Calculated properties

[DFT-r2SCAN] Cu6Ge2Pd (Immm): enthalpy of formation = 0.02 eV/atom
[DFT-r2SCAN] SrZrSi2O7 (P21/c): VB1–VB2 splitting = 0.00 eV
[DFT-r2SCAN] AgCa3Si3 (C2/m): real part of the dielectric function at 633 nm = 11, ε″(633 nm) = 13
[DFT-r2SCAN] In3Ir2La3 (P-62m): electron occupation of the 5d subshell per lanthanum atom = 2.2, occupied La 5d band centre relative to EF = -2.42 eV, electron occupation of the 4f subshell per lanthanum atom = 0.2, occupied La 4f band centre relative to EF = -1.60 eV, electron occupation of the 5d subshell per iridium atom = 8.1, occupied Ir 5d band centre relative to EF = -2.18 eV
[r2SCAN+rVV10] PbTe3 (I4/mmm): Pb 6s projected DOS at the Fermi level (states/eV per Pb atom) = 0.028, Pb 6p projected DOS at the Fermi level (states/eV per Pb atom) = 0.21, Te 5s projected DOS at the Fermi level (states/eV per Te atom) = 0.025, Te 5p projected DOS at the Fermi level (states/eV per Te atom) = 0.42
[r2SCAN+U] NaCoHP2O7 (P1): AFM ordering temperature (TN) = 9.4 K, mean-field transition temperature TMF = 13 K, Curie–Weiss temperature = -6.9 K, bandwidth of the spin-wave dispersion = 2.8 meV, maximum spin wave speed c_max = 1.1 km/s, velocity of the slowest spin waves = 0.52 km/s
[DFT-r2SCAN] Co4Ge6Sr (I-42m): magnitude of CQ(Co) = 36.6 MHz, Co NQR frequency ν_NQR (highest line) = 7.05 MHz
[DFT-r2SCAN] GeHfSc (P4/nmm): volume = 20.5 Å3/atom